DFT results

strontium lead oxide SrPb$_3$O$_4$ [I4mm, No. 107]
functional: HSE
remark: doubtful: it includes the strain energy of another functional's geometry
E$_f$: -1.4 eV atom⁻¹

ordered In$_{0.75}$Ga$_{0.25}$SbSe [Cm, No. 8]
functional: HSE06+D3(BJ)
E$_f$: -0.3 eV atom⁻¹

La$_2$OsPd intermetallic [Amm2, No. 38]
functional: r²SCAN
E$_f$: -0.4 eV atom⁻¹

titanium aluminum selenide TiAlSe [P4/nmm, No. 129]
functional: GGA-PBEsol
E$_f$: -0.7 eV atom⁻¹